First-principles data

Compound; Case; Method; Remark; log10 of the forward rate constant in s⁻¹ at 200 °C; log10 of the forward rate constant in s⁻¹ at 300 °C; log10 of the forward rate constant in s⁻¹ at 400 °C; Decadic logarithm of the reactive sticking coefficient at 300 °C in the absence of blocking by the layer
reaction Cu(iPr-amd)* → Cu* + iPr-amd* on Al-terminated θ-CuAl2(001) precovered with 3.8 CH3 per nm²; 1.83 nm² cell, iPr-amd: N,N'-diisopropylacetamidinate; harmonic transition-state theory on RPBE//rev-vdW-DF2; "the surface itself rearranges; the layer rearranges into a lower form than its reference; the search may have missed a lower arrangement of the layer; may be too fast, as any rise to the separated fragments isn't counted"; 0.7; 2.7; 4.1; 0.0